Simulation summary

ordered Ga0.4Al0.6P (I-4m2), Ge substituting for P (Ge_P) (site 1 of 3), substitution level 1/25 by DSH (remark: doubtful) => total magnetic moment per cell 1 Bohr magnetons
Ag1 Al2 Au1 O4 (P-6m2), neutral Ag-on-Al antisite (Ag_Al), supercell of 32 atoms by PBEsol (remark: doubtful) => total magnetic moment per cell 0.101 Bohr magnetons, maximum local spin moment 0.035 Bohr magnetons
cristobalite SiO2 (P41212), Fe substituting for Si (Fe_Si), 12.5% Fe substitution by SCAN+rVV10 => total magnetic moment per cell 4 Bohr magnetons, maximum local spin moment 3.218 Bohr magnetons
N4 Si1 Sn1 Zn2 (I-4), Fe substituting for Sn (Fe_Sn), substitution level 1/5 by PBEsol+SOC (remark: doubtful: the moment doesn't fit the electron count, so bands are partly filled on this k-mesh) => total magnetic moment per cell 1.349 Bohr magnetons, maximum local spin moment 1.208 Bohr magnetons, largest orbital moment magnitude on any atom 0.040 Bohr magnetons
Al1 Ga3 N3 P1 (Pm), neutral N self-interstitial (N_i), supercell of 32 atoms by LMBJ => total magnetic moment per cell 1 Bohr magnetons, maximum local spin moment 0.203 Bohr magnetons
stannite Cu2CdSnS4 (I-42m), Mo substituting for Sn, 1 in 5 by PBEsol (remark: doubtful: the moment doesn't fit the electron count, so bands are partly filled on this k-mesh) => total magnetic moment per cell 1.752 Bohr magnetons, maximum local spin moment 1.178 Bohr magnetons
Ba1 O3 Zr1 (I4/mcm), vanadium substituting for Zr, substitution level 1/8 by PBEsol => total magnetic moment per cell 1 Bohr magnetons, maximum local spin moment 0.772 Bohr magnetons
Al3 As6 In4 P1 (R3m), Ti substituting for In (Ti_In) (site 1 of 4), substitution level 1/12 by rMS-RPBEl => total magnetic moment per cell 1 Bohr magnetons, maximum local spin moment 0.835 Bohr magnetons
Mo2STe3 (P3m1), neutral Te vacancy (site 4 of 6), 36-atom cell by rVV10 (remark: doubtful) => total magnetic moment per cell 0.124 Bohr magnetons, maximum local spin moment 0.039 Bohr magnetons
Ba1 Pt1 Sr1 (F-43m), Al substituting for Pt (Al_Pt), substitution level 1/8 by mBEEF (remark: doubtful: the moment doesn't fit the electron count, so bands are partly filled on this k-mesh) => total magnetic moment per cell 1.758 Bohr magnetons, maximum local spin moment 0.081 Bohr magnetons
ordered Ba0.75Ca0.25F2 (I4/mmm), neutral Ba vacancy (V_Ba) (site 1 of 2), supercell of 24 atoms by GAM => total magnetic moment per cell 2 Bohr magnetons, maximum local spin moment 0.154 Bohr magnetons
B1 C4 Cu1 N4 (P-43m), vanadium substituting for Cu, substitution level 1/4 by r²SCAN => total magnetic moment per cell 4 Bohr magnetons
γ-InSe, Be substituting for Se (Be_Se) (site 1 of 2), substitution level 1/14 by r2SCAN+D3(BJ) => total magnetic moment per cell 2 Bohr magnetons
Ca1 O3 Pd1 (Cmcm), neutral Ca vacancy (V_Ca), supercell of 30 atoms by BEEF-vdW => total magnetic moment per cell 2 Bohr magnetons, maximum local spin moment 0.258 Bohr magnetons
Hf1 O8 Sr6 (Fm-3m), Br substituting for O (Br_O) (6-fold site), 12.5% Br substitution by PBEsol => total magnetic moment per cell 0.984 Bohr magnetons, maximum local spin moment 0.018 Bohr magnetons
Hg2 Mg3 Te6 Zn1 (P3m1), neutral Mg vacancy (V_Mg) (site 3 of 3), supercell of 36 atoms by LDA => total magnetic moment per cell 0.065 Bohr magnetons, maximum local spin moment 0.014 Bohr magnetons